Relaxed structures from a DFT study of Al on Si's site near the interface of pseudomorphic Si0.75Ge0.25 on Si(001)

They can include metastable forms and reference structures, such as a clean host or a free molecule. Learned potentials proposed many of the starting structures, and made any amorphous part.

A periodic cell (AlGe30Si209, charge +1), relaxed in r2SCAN:
240
Lattice="12.174 0 0 0 12.174 0 0 0 32.9198" pbc="T T T"
Si 7.915 0.604 0.688
Si 11.564 1.859 0.692
Si 3.039 3.038 0.711
Si 6.68 4.292 0.691
Ge 10.344 5.481 0.713
Si 1.83 6.69 0.708
Si 5.469 7.93 0.706
Ge 9.121 9.139 0.713
Ge 0.629 10.314 0.69
Si 4.27 11.57 0.713
Ge 0.011 0.033 2.085
Si 3.659 1.222 2.078
Ge 7.308 2.451 2.081
Si 10.968 3.642 2.103
Si 2.406 4.858 2.061
Si 6.103 6.116 2.056
Si 9.748 7.316 2.118
Si 1.228 8.488 2.106
Si 4.854 9.746 2.085
Si 8.471 10.985 2.085
Ge 4.25 5.504 3.439
Si 7.911 6.718 3.437
Si 1.867 0.615 3.463
Si 5.472 1.805 3.46
Si 9.165 3.038 3.471
Si 0.605 4.282 3.458
Si 11.581 7.9 3.472
Si 3.04 9.142 3.464
Si 6.669 10.361 3.456
Ge 10.309 11.574 3.491
Si 6.087 0.013 4.837
Ge 8.529 4.887 4.849
Si 3.608 7.329 4.84
Si 7.288 8.529 4.787
Si 10.97 9.718 4.824
Si 2.464 10.983 4.822
Si 9.722 1.255 4.885
Ge 1.213 2.442 4.862
Ge 4.868 3.635 4.874
Si 0.003 6.087 4.853
Si 7.893 0.653 6.214
Si 10.384 5.471 6.244
Si 1.823 6.69 6.224
Ge 5.479 7.891 6.202
Ge 9.131 9.092 6.193
Ge 0.621 10.37 6.216
Si 4.263 11.621 6.197
Si 11.543 1.829 6.258
Si 3.034 3.055 6.28
Si 6.71 4.261 6.259
Si 12.172 0.032 7.635
Si 3.657 1.234 7.618
Si 7.304 2.451 7.618
Si 10.964 3.656 7.624
Si 2.427 4.885 7.621
Si 6.075 6.063 7.623
Si 9.71 7.262 7.603
Si 1.206 8.509 7.583
Ge 4.877 9.796 7.598
Ge 8.541 10.996 7.604
Si 1.836 0.624 8.979
Si 5.481 1.863 8.979
Si 9.143 3.032 8.98
Si 0.616 4.268 8.995
Si 4.263 5.449 8.985
Si 7.906 6.655 8.967
Ge 11.542 7.924 8.983
Ge 3.011 9.141 9
Si 6.718 10.37 8.983
Si 10.381 11.58 9.02
Si 1.25 2.449 10.348
Si 8.496 4.843 10.334
Ge 6.114 0.036 10.377
Si 9.73 1.221 10.367
Si 4.867 3.656 10.386
Si 0.008 6.092 10.361
Ge 3.659 7.272 10.414
Ge 7.315 8.528 10.357
Si 10.952 9.768 10.407
Si 2.381 10.992 10.376
Ge 11.595 1.8 11.743
Si 3.039 3.052 11.747
Si 6.713 4.263 11.732
Ge 10.325 5.508 11.729
Si 7.953 0.628 11.786
Si 1.789 6.668 11.767
Si 5.524 7.874 11.773
Si 9.141 9.156 11.772
Si 0.612 10.341 11.765
Ge 4.228 11.576 11.766
Si 7.301 2.456 13.127
Si 2.388 4.861 13.107
Si 6.14 6.077 13.118
Si 9.715 7.343 13.145
Si 1.251 8.528 13.123
Si 3.61 1.252 13.154
Ge 10.927 3.657 13.181
Ge 4.882 9.705 13.183
Si 8.529 10.97 13.153
Si 0.009 12.14 13.164
Si 1.827 0.583 14.518
Ge 5.479 1.808 14.539
Si 9.077 3.058 14.538
Si 0.633 4.25 14.505
Al 4.271 5.467 14.518
Si 7.929 6.691 14.51
Ge 11.576 7.942 14.505
Si 6.74 10.336 14.547
Si 10.357 11.548 14.516
Si 3.025 9.111 14.56
Ge 9.717 1.215 15.913
Ge 1.232 2.433 15.923
Si 8.501 4.88 15.91
Ge 0.016 6.069 15.93
Si 7.311 8.502 15.901
Si 10.944 9.765 15.924
Si 2.426 10.957 15.9
Si 6.09 12.132 15.922
Si 4.882 3.641 15.968
Si 3.63 7.335 15.95
Si 7.885 0.581 17.306
Si 11.564 1.82 17.31
Si 3.089 3.021 17.318
Si 6.709 4.237 17.298
Si 10.326 5.454 17.289
Si 1.858 6.704 17.322
Si 5.483 7.912 17.273
Si 9.129 9.116 17.274
Si 0.61 10.346 17.274
Si 4.256 11.542 17.273
Si 6.085 6.082 18.639
Si 9.733 7.295 18.644
Si 4.872 9.73 18.649
Si 3.654 1.19 18.663
Si 7.316 2.425 18.665
Si 10.949 3.646 18.662
Si 2.444 4.859 18.66
Si 1.2 8.527 18.659
Si 8.515 10.936 18.654
Si 12.172 12.165 18.656
Si 1.829 0.586 20.018
Si 5.485 1.811 20.014
Si 9.139 3.022 20.027
Si 0.615 4.252 20.01
Si 4.273 5.468 20.014
Si 7.911 6.686 20.006
Si 11.557 7.904 20.013
Si 3.045 9.119 20.007
Si 6.695 10.336 20.017
Si 10.347 11.548 20.01
Si 9.745 1.2 21.381
Si 1.218 2.424 21.37
Si 4.873 3.642 21.373
Si 8.52 4.862 21.37
Si 12.172 6.079 21.371
Si 3.65 7.295 21.37
Si 7.299 8.51 21.374
Si 10.947 9.728 21.377
Si 2.433 10.941 21.379
Si 6.091 12.166 21.378
Si 7.918 0.596 22.738
Si 11.572 1.813 22.735
Si 3.046 3.035 22.729
Si 6.7 4.251 22.733
Si 10.349 5.469 22.73
Si 1.827 6.687 22.731
Si 5.477 7.903 22.733
Si 9.126 9.121 22.737
Si 0.607 10.333 22.734
Si 4.264 11.555 22.733
Si 3.651 1.211 24.09
Si 7.306 2.427 24.093
Si 10.956 3.644 24.091
Si 2.433 4.862 24.09
Si 6.085 6.079 24.092
Si 9.737 7.295 24.092
Si 1.214 8.512 24.094
Si 4.869 9.732 24.092
Si 8.519 10.948 24.099
Si 0.001 12.164 24.095
Si 5.479 1.819 25.45
Si 1.828 0.604 25.453
Si 9.133 3.036 25.453
Si 0.61 4.256 25.451
Si 4.261 5.471 25.45
Si 7.914 6.687 25.452
Si 11.564 7.905 25.454
Si 3.044 9.126 25.451
Si 6.694 10.341 25.456
Si 10.35 11.559 25.455
Si 9.738 1.214 26.816
Si 1.217 2.433 26.812
Si 4.868 3.647 26.809
Si 8.518 4.862 26.812
Si 12.171 6.082 26.814
Si 3.65 7.3 26.808
Si 7.305 8.515 26.811
Si 10.956 9.735 26.814
Si 2.435 10.954 26.811
Si 6.083 12.17 26.812
Si 7.91 0.607 28.172
Si 11.567 1.828 28.175
Si 3.046 3.043 28.171
Si 6.693 4.255 28.172
Si 10.345 5.472 28.172
Si 1.828 6.696 28.17
Si 5.479 7.908 28.167
Si 9.131 9.13 28.173
Si 0.612 10.348 28.171
Si 4.259 11.565 28.175
Si 0.004 0.002 29.53
Si 3.65 1.221 29.535
Si 7.297 2.431 29.535
Si 10.954 3.653 29.54
Si 2.435 4.873 29.529
Si 6.077 6.083 29.529
Si 9.732 7.301 29.528
Si 1.22 8.525 29.53
Si 4.871 9.735 29.524
Si 8.519 10.959 29.533
Si 1.828 0.612 30.895
Si 5.474 1.829 30.903
Si 9.124 3.041 30.894
Si 0.616 4.267 30.892
Si 4.256 5.482 30.899
Si 7.903 6.698 30.885
Si 11.565 7.91 30.88
Si 3.054 9.127 30.89
Si 6.692 10.351 30.89
Si 10.352 11.575 30.887
Si 8.493 4.87 32.239
Si 0.017 6.101 32.246
Si 7.273 8.518 32.243
Si 10.951 9.74 32.222
Si 2.471 10.964 32.24
Si 6.085 0.001 32.258
Si 9.741 1.222 32.26
Si 1.219 2.442 32.255
Si 4.855 3.658 32.264
Si 3.648 7.308 32.266

A periodic cell (AlGe30Si209, charge -1), relaxed in r2SCAN:
240
Lattice="12.174 0 0 0 12.174 0 0 0 32.9198" pbc="T T T"
Si 7.915 0.599 0.689
Si 11.564 1.853 0.694
Si 3.038 3.032 0.712
Si 6.68 4.286 0.691
Ge 10.344 5.475 0.714
Si 1.83 6.684 0.71
Si 5.47 7.925 0.707
Ge 9.122 9.134 0.715
Ge 0.629 10.309 0.692
Si 4.269 11.565 0.715
Ge 0.013 0.025 2.088
Si 3.661 1.215 2.08
Ge 7.31 2.443 2.084
Si 10.97 3.634 2.105
Si 2.409 4.851 2.063
Si 6.105 6.108 2.057
Si 9.75 7.308 2.119
Si 1.231 8.48 2.108
Si 4.856 9.738 2.087
Si 8.473 10.978 2.088
Ge 4.25 5.496 3.442
Si 7.91 6.71 3.438
Si 1.866 0.608 3.466
Si 5.47 1.797 3.463
Si 9.164 3.032 3.474
Si 0.605 4.274 3.461
Si 11.58 7.892 3.474
Si 3.041 9.134 3.467
Si 6.67 10.353 3.459
Ge 10.307 11.567 3.496
Si 6.089 0.002 4.839
Si 3.613 7.318 4.844
Si 7.292 8.517 4.789
Si 10.972 9.706 4.826
Si 2.466 10.973 4.825
Si 9.723 1.246 4.889
Ge 1.215 2.432 4.866
Ge 4.871 3.625 4.879
Ge 8.532 4.877 4.854
Si 0.006 6.077 4.856
Si 7.89 0.645 6.218
Si 10.383 5.464 6.249
Si 1.823 6.68 6.227
Ge 5.48 7.884 6.208
Ge 9.131 9.083 6.197
Ge 0.619 10.359 6.218
Si 4.262 11.613 6.202
Si 11.54 1.821 6.264
Si 3.032 3.047 6.285
Si 6.708 4.253 6.265
Si 12.172 0.018 7.634
Si 3.658 1.222 7.621
Si 7.304 2.438 7.621
Si 10.966 3.646 7.629
Si 2.431 4.875 7.626
Si 6.08 6.053 7.628
Si 9.715 7.251 7.61
Si 1.21 8.497 7.586
Ge 4.88 9.785 7.603
Ge 8.542 10.983 7.606
Si 1.829 0.615 8.979
Si 5.476 1.856 8.985
Si 9.138 3.025 8.985
Si 0.613 4.263 9.001
Si 4.263 5.444 8.992
Si 7.906 6.65 8.975
Ge 11.545 7.917 8.99
Ge 3.009 9.134 9.007
Si 6.716 10.365 8.991
Si 10.377 11.573 9.023
Si 1.249 2.434 10.344
Si 8.498 4.832 10.34
Ge 6.114 0.026 10.379
Si 9.731 1.21 10.368
Si 4.865 3.645 10.388
Si 0.016 6.084 10.37
Ge 3.664 7.263 10.419
Ge 7.318 8.519 10.361
Si 10.957 9.76 10.41
Si 2.382 10.982 10.375
Ge 11.587 1.798 11.745
Si 3.024 3.047 11.743
Si 6.706 4.26 11.737
Ge 10.321 5.505 11.733
Si 7.948 0.627 11.79
Si 1.792 6.664 11.777
Si 5.524 7.871 11.783
Si 9.141 9.155 11.776
Si 0.613 10.338 11.772
Ge 4.223 11.574 11.772
Si 3.61 1.246 13.147
Si 7.3 2.45 13.127
Si 2.403 4.846 13.107
Si 6.143 6.068 13.12
Si 9.721 7.339 13.146
Si 1.261 8.522 13.125
Ge 10.931 3.651 13.183
Ge 4.883 9.699 13.183
Si 8.53 10.966 13.152
Si 0.01 12.135 13.161
Si 1.821 0.592 14.518
Ge 5.472 1.81 14.542
Si 9.07 3.062 14.535
Si 0.63 4.26 14.5
Al 4.262 5.477 14.521
Si 7.926 6.696 14.508
Ge 11.576 7.95 14.507
Si 10.354 11.553 14.516
Si 3.023 9.122 14.569
Si 6.737 10.337 14.55
Ge 9.717 1.218 15.908
Ge 1.232 2.438 15.914
Si 8.505 4.883 15.906
Ge 0.028 6.073 15.924
Si 3.645 7.336 15.941
Si 7.313 8.501 15.9
Si 10.948 9.769 15.921
Si 2.427 10.963 15.894
Si 6.09 12.129 15.916
Si 4.884 3.639 15.955
Si 7.879 0.59 17.302
Si 11.561 1.831 17.306
Si 3.085 3.034 17.312
Si 6.701 4.25 17.29
Si 10.327 5.464 17.282
Si 1.86 6.721 17.317
Si 5.475 7.932 17.276
Si 9.127 9.124 17.271
Si 0.608 10.359 17.274
Si 4.252 11.552 17.272
Si 6.086 6.092 18.631
Si 9.738 7.301 18.639
Si 8.515 10.943 18.649
Si 12.173 -0.001 18.651
Si 3.651 1.2 18.655
Si 7.314 2.435 18.656
Si 10.95 3.654 18.656
Si 2.447 4.869 18.65
Si 1.206 8.533 18.655
Si 4.877 9.743 18.65
Si 1.826 0.599 20.015
Si 5.481 1.823 20.009
Si 9.134 3.033 20.021
Si 0.613 4.264 20.003
Si 4.269 5.481 20.008
Si 7.908 6.698 19.999
Si 11.557 7.917 20.009
Si 3.043 9.134 20.006
Si 6.693 10.352 20.018
Si 10.344 11.559 20.006
Si 6.092 0.005 21.377
Si 9.744 1.209 21.376
Si 1.218 2.434 21.365
Si 4.872 3.652 21.367
Si 8.52 4.871 21.364
Si 0 6.088 21.365
Si 3.651 7.306 21.366
Si 7.301 8.519 21.37
Si 10.948 9.737 21.374
Si 2.434 10.951 21.377
Si 7.917 0.608 22.737
Si 11.57 1.823 22.731
Si 3.043 3.045 22.726
Si 6.697 4.26 22.729
Si 10.347 5.478 22.725
Si 1.825 6.697 22.727
Si 5.475 7.913 22.729
Si 9.124 9.13 22.734
Si 0.605 10.343 22.732
Si 4.262 11.567 22.731
Si 3.651 1.22 24.089
Si 7.307 2.436 24.092
Si 10.956 3.652 24.088
Si 2.433 4.87 24.087
Si 6.086 6.086 24.089
Si 9.738 7.302 24.09
Si 1.215 8.519 24.092
Si 4.87 9.74 24.09
Si 8.52 10.956 24.097
Si 0.001 12.172 24.093
Si 5.478 1.826 25.448
Si 0.608 4.262 25.449
Si 4.259 5.478 25.448
Si 7.913 6.693 25.45
Si 3.042 9.132 25.448
Si 1.827 0.611 25.451
Si 9.132 3.043 25.452
Si 11.563 7.911 25.452
Si 6.693 10.347 25.454
Si 10.348 11.566 25.454
Si 6.084 0 26.811
Si 9.739 1.219 26.815
Si 1.217 2.438 26.811
Si 4.869 3.652 26.808
Si 8.52 4.867 26.812
Si 12.172 6.086 26.813
Si 3.651 7.305 26.806
Si 7.306 8.52 26.81
Si 10.957 9.739 26.813
Si 2.436 10.959 26.81
Si 7.909 0.609 28.171
Si 11.567 1.83 28.175
Si 3.045 3.046 28.171
Si 6.692 4.258 28.172
Si 10.345 5.474 28.172
Si 1.827 6.698 28.169
Si 5.478 7.909 28.165
Si 9.13 9.132 28.172
Si 0.611 10.349 28.17
Si 4.258 11.567 28.174
Si 0.005 0.002 29.53
Si 3.651 1.221 29.535
Si 7.298 2.432 29.535
Si 10.956 3.653 29.54
Si 2.437 4.873 29.529
Si 6.079 6.084 29.529
Si 9.734 7.301 29.528
Si 1.221 8.525 29.53
Si 4.872 9.735 29.524
Si 8.521 10.959 29.533
Si 1.827 0.61 30.895
Si 5.474 1.827 30.903
Si 9.124 3.039 30.894
Si 0.616 4.265 30.893
Si 4.256 5.48 30.899
Si 7.903 6.696 30.885
Si 11.564 7.909 30.88
Si 3.054 9.126 30.89
Si 6.691 10.349 30.89
Si 10.351 11.573 30.887
Si 8.495 4.866 32.24
Si 0.019 6.098 32.247
Si 7.276 8.515 32.244
Si 10.954 9.735 32.223
Si 2.472 10.96 32.241
Si 9.742 1.218 32.261
Si 1.22 2.438 32.256
Si 4.857 3.654 32.265
Si 3.65 7.304 32.267
Si 6.087 12.17 32.259

A periodic cell (AlGe30Si209, net moment 1 μB), relaxed in r2SCAN:
240
Lattice="12.174 0 0 0 12.174 0 0 0 32.9198" pbc="T T T"
Si 7.915 0.601 0.688
Si 11.564 1.856 0.693
Si 3.039 3.034 0.712
Si 6.68 4.288 0.691
Ge 10.344 5.477 0.714
Si 1.83 6.686 0.709
Si 5.47 7.927 0.707
Ge 9.121 9.136 0.714
Ge 0.629 10.311 0.691
Si 4.27 11.567 0.714
Ge 0.013 0.028 2.086
Si 3.661 1.218 2.079
Ge 7.309 2.446 2.082
Si 10.969 3.637 2.104
Si 2.407 4.854 2.062
Si 6.104 6.111 2.056
Si 9.749 7.311 2.118
Si 1.23 8.483 2.107
Si 4.855 9.741 2.086
Si 8.472 10.98 2.087
Ge 4.25 5.5 3.44
Si 7.91 6.713 3.437
Si 1.867 0.611 3.464
Si 5.471 1.801 3.461
Si 9.164 3.035 3.473
Si 0.605 4.278 3.459
Si 11.58 7.896 3.472
Si 3.04 9.138 3.465
Si 6.669 10.357 3.458
Ge 10.308 11.57 3.493
Si 6.088 0.007 4.838
Si 3.61 7.323 4.841
Si 7.29 8.523 4.788
Si 10.971 9.712 4.824
Si 2.465 10.977 4.823
Si 9.723 1.25 4.886
Ge 1.215 2.436 4.863
Ge 4.87 3.63 4.876
Ge 8.531 4.882 4.851
Si 0.005 6.082 4.854
Si 7.892 0.649 6.215
Si 10.383 5.468 6.246
Si 1.822 6.685 6.224
Ge 5.479 7.888 6.204
Ge 9.13 9.088 6.194
Ge 0.619 10.365 6.216
Si 4.262 11.617 6.199
Si 11.543 1.825 6.26
Si 3.033 3.051 6.282
Si 6.709 4.257 6.261
Si 12.172 0.025 7.633
Si 3.658 1.228 7.619
Si 7.305 2.444 7.618
Si 10.967 3.651 7.624
Si 2.429 4.881 7.622
Si 6.078 6.058 7.624
Si 9.712 7.257 7.605
Si 1.208 8.503 7.583
Ge 4.879 9.791 7.6
Ge 8.542 10.989 7.605
Si 1.833 0.62 8.977
Si 5.479 1.86 8.981
Si 9.142 3.029 8.98
Si 0.615 4.266 8.996
Si 4.262 5.447 8.987
Si 7.906 6.654 8.97
Ge 11.542 7.921 8.985
Ge 3.009 9.139 9.002
Si 6.717 10.368 8.986
Si 10.378 11.577 9.02
Si 1.25 2.442 10.345
Si 8.499 4.837 10.334
Ge 6.115 0.032 10.377
Si 9.731 1.216 10.367
Si 4.867 3.651 10.386
Si 0.011 6.089 10.364
Ge 3.661 7.268 10.415
Ge 7.316 8.523 10.359
Si 10.953 9.764 10.408
Si 2.381 10.988 10.375
Ge 11.592 1.801 11.743
Si 3.033 3.05 11.744
Si 6.712 4.262 11.732
Ge 10.322 5.507 11.73
Si 7.951 0.629 11.787
Si 1.789 6.668 11.77
Si 5.522 7.873 11.777
Si 9.14 9.156 11.773
Si 0.611 10.341 11.767
Ge 4.225 11.576 11.768
Si 7.303 2.454 13.126
Si 2.394 4.855 13.105
Si 6.142 6.071 13.117
Si 9.716 7.341 13.145
Si 1.254 8.526 13.123
Si 3.61 1.25 13.151
Ge 10.931 3.656 13.181
Ge 4.882 9.703 13.184
Si 8.529 10.969 13.152
Si 0.009 12.139 13.162
Si 1.824 0.587 14.517
Ge 5.476 1.811 14.539
Si 9.075 3.062 14.537
Si 0.633 4.256 14.504
Al 4.266 5.472 14.519
Si 7.926 6.694 14.51
Ge 11.574 7.946 14.506
Si 6.738 10.337 14.548
Si 10.355 11.551 14.515
Si 3.023 9.117 14.564
Ge 9.718 1.217 15.911
Ge 1.233 2.435 15.919
Si 8.503 4.882 15.909
Ge 0.021 6.072 15.928
Si 3.635 7.335 15.947
Si 7.31 8.502 15.901
Si 10.945 9.767 15.923
Si 2.426 10.96 15.899
Si 6.09 12.132 15.919
Si 4.885 3.641 15.963
Si 7.882 0.587 17.304
Si 11.563 1.827 17.308
Si 3.087 3.03 17.316
Si 6.706 4.244 17.296
Si 10.326 5.46 17.287
Si 1.857 6.714 17.321
Si 5.478 7.922 17.275
Si 9.127 9.12 17.273
Si 0.608 10.354 17.275
Si 4.254 11.549 17.273
Si 6.085 6.088 18.637
Si 9.735 7.299 18.642
Si 3.653 1.196 18.66
Si 7.316 2.43 18.662
Si 10.95 3.651 18.66
Si 2.445 4.865 18.657
Si 1.202 8.531 18.659
Si 4.873 9.737 18.65
Si 8.515 10.94 18.652
Si 12.172 12.17 18.654
Si 1.827 0.593 20.017
Si 5.483 1.818 20.013
Si 9.137 3.028 20.025
Si 0.613 4.258 20.009
Si 4.27 5.475 20.012
Si 7.909 6.692 20.004
Si 11.556 7.91 20.012
Si 3.044 9.127 20.008
Si 6.693 10.343 20.017
Si 10.345 11.554 20.009
Si 9.745 1.204 21.38
Si 1.218 2.43 21.369
Si 4.873 3.648 21.372
Si 8.52 4.866 21.368
Si -0.001 6.084 21.369
Si 3.65 7.301 21.369
Si 7.3 8.515 21.372
Si 10.948 9.733 21.376
Si 2.434 10.947 21.379
Si 6.092 12.172 21.377
Si 7.917 0.602 22.737
Si 11.571 1.818 22.734
Si 3.045 3.04 22.728
Si 6.698 4.256 22.732
Si 10.348 5.473 22.729
Si 1.826 6.692 22.73
Si 5.476 7.908 22.732
Si 9.125 9.125 22.736
Si 0.606 10.338 22.734
Si 4.263 11.561 22.733
Si 3.652 1.215 24.09
Si 7.307 2.431 24.093
Si 10.957 3.648 24.09
Si 2.433 4.866 24.089
Si 6.086 6.082 24.091
Si 9.738 7.298 24.092
Si 1.215 8.515 24.094
Si 4.869 9.735 24.092
Si 8.52 10.951 24.098
Si 0.002 12.168 24.095
Si 5.479 1.822 25.45
Si 4.26 5.474 25.449
Si 3.043 9.129 25.45
Si 1.828 0.607 25.452
Si 9.132 3.039 25.452
Si 0.609 4.259 25.451
Si 7.914 6.69 25.451
Si 11.563 7.908 25.454
Si 6.694 10.343 25.455
Si 10.349 11.562 25.455
Si 9.739 1.216 26.816
Si 1.217 2.435 26.812
Si 4.869 3.648 26.809
Si 8.519 4.863 26.813
Si 12.172 6.083 26.814
Si 3.651 7.302 26.807
Si 7.306 8.517 26.811
Si 10.957 9.736 26.814
Si 2.436 10.956 26.811
Si 6.084 12.171 26.812
Si 7.91 0.607 28.172
Si 11.567 1.828 28.175
Si 3.045 3.044 28.171
Si 6.692 4.256 28.172
Si 10.345 5.472 28.172
Si 1.827 6.697 28.17
Si 5.479 7.908 28.166
Si 9.131 9.13 28.173
Si 0.612 10.348 28.171
Si 4.259 11.565 28.174
Si 0.004 0.001 29.53
Si 3.651 1.22 29.535
Si 7.298 2.43 29.535
Si 10.956 3.652 29.54
Si 2.436 4.872 29.529
Si 6.079 6.082 29.529
Si 9.733 7.3 29.528
Si 1.221 8.524 29.531
Si 4.872 9.734 29.524
Si 8.521 10.958 29.534
Si 1.828 0.61 30.895
Si 5.474 1.827 30.903
Si 9.124 3.039 30.894
Si 0.616 4.265 30.893
Si 4.256 5.48 30.899
Si 7.903 6.696 30.885
Si 11.564 7.909 30.88
Si 3.054 9.126 30.89
Si 6.692 10.349 30.89
Si 10.352 11.573 30.887
Si 8.495 4.867 32.24
Si 0.019 6.099 32.247
Si 7.275 8.516 32.243
Si 10.953 9.736 32.222
Si 2.472 10.961 32.241
Si 9.742 1.219 32.26
Si 1.22 2.439 32.256
Si 4.856 3.655 32.264
Si 3.649 7.305 32.267
Si 6.086 12.171 32.259
